Crystal	Space group	Case	Functional	Remark	e²qQ/h for ¹⁷O [MHz]	N↑ − N↓ in the atom's Voronoi cell [electrons]
monoclinic hafnium oxide	-	complex formed by a tungsten-on-hafnium substitution and an oxygen vacancy defect (W<sub>Hf</sub>–Vac<sub>O</sub>), charge -1, spin 3/2, on the O site with 3 Hf at a mean 2.08 Å, about C1 symmetry, nucleus: O with 1 W at 2.13 Å and 3 Hf at 2.13 to 2.21 Å, 2.13 Å from the atom with the most spin	r2SCAN on HSE06 geometries	-	-1.63	0.141
alpha-alumina	R-3c	tantalum interstitial defect (Ta<sub>i</sub>), charge -1, spin 1, about C1 symmetry, nucleus: O with 4 Al at 1.78 to 1.90 Å, part of the defect, 2.94 Å from the atom with the most spin	r2SCAN on HSE06 geometries	this charge is never the stable one; the ground state is unsure	-2.00	0.052
m-zirconia	-	scandium-on-zirconium substitution (Sc<sub>Zr</sub>), charge +1, spin 1, about C1 symmetry, nucleus: O with 3 Zr at 2.04 to 2.23 Å, 2.65 Å from the atom with the most spin	r2SCAN on HSE06 geometries	a lower, rearranged state exists	-1.74	0.095